First-principles data

Sc$_{2}$BiSbSe$_{6}$ (Cm), shear strain of +3% between the [001] and [010] directions by DD-PBE0 (remark: doubtful: the k-points may have missed a band edge, or a crossing of bands) → computed VBM–CBM gap 1.35 eV
NaLiV2Se3S (C2/m) by DFT (PBEsol) → mean atomic volume 16.8 Å^3/atom
BeAg2SnTe3S (P1, No. 1) by hybrid DFT (HSE06) → mean atomic volume 27.8 Å^3/atom
ordered Mg$_{1.5}$Zn$_{1.5}$P$_{2}$ (P$\bar{4}$3m) by DFT (LDA) → mean atomic volume 18.7 Å^3/atom